Task: estimate the DFT-r2SCAN result for a randomly substituted solid solution of Hf<sub>2</sub>Si<sub>0.25</sub>Ga<sub>0.75</sub> (No. 140).
Answer: ΔE<sub>f</sub> -0.55 eV/atom

Q: What does DFT-r2SCAN give for tetragonal Sc<sub>3</sub>Cu<sub>2</sub>Al (No. 123)?
A: The ΔE<sub>f</sub> is -0.35 eV/atom.

Q: What does r2SCAN+rVV10 give for SnGe2As3 (C2/m)?
A: The ΔE<sub>f</sub> is -0.04 eV/atom.

Task: estimate the DFT-r2SCAN result for a randomly substituted solid solution of Ta<sub>2</sub>B<sub>0.75</sub>Co<sub>0.25</sub> (No. 140).
Answer: ΔE<sub>f</sub> -0.45 eV/atom

Q: What does r2SCAN+U give for a randomly substituted solid solution of Mn<sub>1.5</sub>Ca<sub>0.5</sub>SiO<sub>4</sub> (No. 62)?
A: The ΔE<sub>f</sub> is -2.74 eV/atom.

Q: What does DFT-r2SCAN give for a randomly substituted solid solution of MgW<sub>0.9</sub>Mo<sub>0.1</sub>O<sub>4</sub> (No. 13)?
A: The ΔE<sub>f</sub> is -2.64 eV/atom.

Q: What does r2SCAN+rVV10 give for Ag2CdGeTe2Se2 (C2)?
A: The ΔE<sub>f</sub> is -0.25 eV/atom.

Task: estimate the DFT-r2SCAN result for a random alloy of SrCuTe0.233S0.767F (P4/nmm).
Answer: ΔE<sub>f</sub> -2.25 eV/atom